{"compound": "Ba₂LaNbO₆", "space_group": "C2/m", "system": "biaxially strained by -1.2% in the (001) plane", "method": "PET-OMAD-S (machine-learned potential)", "energy relative to the unstrained cell [meV/atom]": 1.758, "mean in-plane stress, positive in tension [GPa]": -1.492}